First-principles data

r²SCAN+D3(BJ) gives monoclinic PtVTiSe<sub>6</sub> (Cm) a volume of 21 Å³/atom.
LDA predicts that the (010) surface of LiVTiSe4 (Cm) (3.5 Å film) has a density of states within about 0.2 eV of the Fermi level of 0.588 states/eV per atom, a spin polarisation near the Fermi level of 99.82 % and a largest spin moment on one atom of 1.246 μB.
HISS predicts that As substituting for Ge (site 1 of 2) in Mn3Fe3Ge2 (P-6m2) (1 in 6) (remark: doubtful: the cells may be in different spin or electronic states, so their differences needn't come from the stated change) has a density of states within about 0.4 eV of the Fermi level of 0.224 states/eV per atom, a spin polarisation near the Fermi level of 0.50 %, a net spin moment of the cell of 61.55 μB and a largest spin moment on one atom of 4.090 μB.
DD-r²SCANH predicts that a neutral Ir-on-As antisite in IrAsTe (P213) (48-atom cell) has a calculated widest gap near the Fermi level of 1.373 eV and a calculated gap between filled and empty levels of 1.373 eV.
vdW-DF-cx gives a neutral interstitial B atom in tetragonal AlV<sub>2</sub> (I4/mmm) (27-atom simulation cell, Al-rich chemical potentials) (remark: doubtful: it includes the strain energy of another functional's geometry) a defect formation energy of 0.7 eV.
r2SCAN gives a Fe atom occupying a Ru lattice site in L21 GaRu<sub>2</sub>V (1 out of 16) a substitution energy of 1.1 eV.
SevenNet-l3i5 (machine-learned potential) gives K2Li2PbO4 (C2/m) a bulk modulus of 56 GPa.
r2SCAN predicts that tetragonal SnCu<sub>8</sub> (I4/mmm) has a lattice constant a of 7.799 Å, a lattice constant c of 3.725 Å, a density of 9.193 g/cm³, a mean distance to the nearest neighbour of 2.509 Å and a shortest distance between two atoms of 2.478 Å.
LDA predicts that monoclinic ZrCu<sub>2</sub>STe<sub>2</sub> (C2/m) (remark: doubtful: the gap is so narrow that the bands may be inverted) has a hole mass (harmonic mean over directions) of 0.298 m_e.
r2SCAN predicts that the neutral Ga vacancy (site 3 of 4) in monoclinic Ga<sub>4</sub>In<sub>3</sub>AsSb<sub>6</sub> (Cm) (supercell of 42 atoms) has a mean outward shift of the defect site's first shell of neighbours of -0.226 Å and a largest shift of a host atom of 0.348 Å.
r2SCAN predicts that the (110) surface of TaNbWRu (F-43m) (9.0 Å film) has a work function of 4.6 eV.
HSE06 gives orthorhombic SnCu<sub>2</sub>Tl<sub>2</sub>Se<sub>4</sub>(110) (Fmm2) (film 16.0 angstroms in thickness) (remark: doubtful: the cells may differ in a second way, such as a distortion that only some of them made, so their differences needn't come from the stated change) a surface energy of 0.1 J/m2.
mBEEF predicts that orthorhombic Sc<sub>2</sub>Te<sub>3</sub>(100) (Fddd) (film 4.1 angstroms in thickness) has an electron affinity of 4.4 eV.
HSE06 predicts that the neutral Au vacancy (site 5 of 7) in orthorhombic Au<sub>14</sub>MnGe (Amm2) (supercell of 32 atoms) (remark: doubtful) has a net spin moment of the cell of 8.879 μB.
HISS predicts that the (110) surface of MgRuNiGa (F-43m) (10.5 Å film) has a calculated band gap of 0.0 eV.
LDA predicts that rhombohedral Pt<sub>3</sub>RhCa<sub>2</sub> (R-3m) has a density of states within about 0.4 eV of the Fermi level of 0.538 states/eV per atom.
HSE06 gives AlTa<sub>4</sub>C<sub>3</sub> MAX phase a density of states within about 0.4 eV of the Fermi level of 0.261 states/eV per atom.
PET-OMat-S (machine-learned potential) predicts that In substituting for Sn in ScPt9Sn2 (P4/mmm) (1 in 4) has a substitution energy of -0.1 eV.
r2SCAN predicts that the neutral Rh vacancy in tetragonal In<sub>5</sub>ZnRh<sub>2</sub> (P4<sub>2</sub>/m) (relative to the pure elements, supercell of 32 atoms) has a defect formation energy of 1.8 eV.
r2SCAN gives MnAu2Ga (Fm-3m) an energy of formation of -0.2 eV/atom.
rMS-RPBEl predicts that A15 IrMo<sub>3</sub> has a density of states within about 0.4 eV of the Fermi level of 1.080 states/eV per atom.
r2SCAN predicts that the (100) surface of BaAg2Al2 (I4/mmm) (6.7 Å film) has a work function of 3.0 eV.
BEEF-vdW predicts that monoclinic Zr<sub>5</sub>HfN<sub>5</sub>(100) (C2/m) (film 9.6 angstroms in thickness) has a work function of 3.3 eV.
r2SCAN predicts that monoclinic Cu<sub>2</sub>LaF<sub>6</sub>(010) (C2/m) (film 4.1 angstroms in thickness) has a surface energy of 0.4 J/m2.